| formula | symmetry | system | theory | remark | result |
|---|---|---|---|---|---|
| tetragonal FeGa₃ (iron trigallide) | P4₂/mnm | +6.75% shear strain between [100] and [001] | GLLB-SC | - | hole effective mass (harmonic mean over directions) 0.645 m_e |
| orthorhombic C₈O₄S₂ | Pnnm | on the lattice of C8O4Se2 | r2SCAN+D4 | - | hole effective mass (harmonic mean over directions) 1.599 m_e |
| monoclinic Pb₂SiS₄ (lead thiosilicate) | P2₁/m | - | HSE06 hybrid DFT | doubtful: two programs disagree under PBEsol | hole effective mass (harmonic mean over directions) 0.635 m_e |
| monoclinic AuPO₂ | Pm | - | r2SCAN+rVV10 | doubtful: the gap is so narrow that the bands may be inverted | hole effective mass (harmonic mean over directions) 0.223 m_e |
| monoclinic AgMgPS₂O₂ | C2 | - | DFT (PBEsol) | doubtful | hole effective mass (harmonic mean over directions) 1.504 m_e |
| monoclinic In₃AlP₃As | Cm | -1.2% biaxial strain in the (010) plane | r2SCAN+D3(BJ) | - | hole effective mass (harmonic mean over directions) 0.222 m_e |
| MgLaLuO4 | Aem2 | at 2 GPa | DFT (PBEsol) | doubtful | hole effective mass (harmonic mean over directions) 1.809 m_e |
| orthorhombic K₂PdO₂ | Cmc2₁ | - | r2SCAN meta-GGA | - | hole effective mass (harmonic mean over directions) 2.588 m_e; median photon energy of the optical transitions 5.896 eV |
| C10H10Fe | P21/c | at 3 GPa | r2SCAN+D3(BJ) | doubtful | hole effective mass (harmonic mean over directions) 8.386 m_e |
| BaSnO3 | P4/mmm | on the lattice of BaTiO3 | DFT (PBEsol) | - | hole effective mass (harmonic mean over directions) 1.005 m_e |
| hexagonal CuCNTe | P6₃mc | - | DFT-LDA | - | hole effective mass (harmonic mean over directions) 0.315 m_e; Hill-averaged shear modulus GH 12.31 GPa; VRH-averaged elastic modulus E 33.98 GPa; c11 53.87 GPa; c12 34.19 GPa |
| trigonal Ga₂Al₄P₃As₃ | P3m1 | - | r2SCAN meta-GGA | - | hole effective mass (harmonic mean over directions) 0.342 m_e; Hill-averaged shear modulus GH 48.48 GPa; VRH-averaged elastic modulus E 121.4 GPa; c11 152.7 GPa; c12 53.44 GPa |
| orthorhombic FrRbMnF₅ | Pmmm | - | DFT (PBEsol) | doubtful | hole effective mass (harmonic mean over directions) 2.089 m_e |
| hexagonal Cs₆AgAuSe₂ | P6̄m2 | - | r2SCAN meta-GGA | - | hole effective mass (harmonic mean over directions) 2.917 m_e |
| trigonal Sr₂MgS₃ | P3̄m1 | - | DFT-LDA | - | hole effective mass (harmonic mean over directions) 0.472 m_e |
| KAsS3 | Immm | - | M06-SX | doubtful | hole effective mass (harmonic mean over directions) 1.044 m_e |
| CaGe4O9 | C2 | - | r2SCAN meta-GGA | doubtful | hole effective mass (harmonic mean over directions) 4.925 m_e |
| orthorhombic CS₂ (carbon bisulfide) | Pnma | - | rev-vdW-DF2 | - | hole effective mass (harmonic mean over directions) 2.234 m_e |
| rhombohedral LuScB₂O₆ | R3̄ | - | DFT (PBEsol) | - | hole effective mass (harmonic mean over directions) 1.397 m_e |
| Zn2SSe | Cm | +1% uniaxial strain along [100] | MS2 | - | hole effective mass (harmonic mean over directions) 0.407 m_e |
| monoclinic Sn₄Hg₂S₃Te₃ | Pm | at 1 GPa | r2SCAN+rVV10 | - | hole effective mass (harmonic mean over directions) 0.368 m_e |
| monoclinic K₃NaAu₂Sb₂ | Pm | - | v2-sregTM | - | hole effective mass (harmonic mean over directions) 0.956 m_e |
| tetragonal Sr₄Zr₃O₁₀ | I4/mmm | +3% uniaxial strain along [100] | TM | - | hole effective mass (harmonic mean over directions) 1.524 m_e |
| monoclinic C₆H₄BClF₃PO₂ | C2/c | - | DFT-LDA | doubtful | hole effective mass (harmonic mean over directions) 6.546 m_e |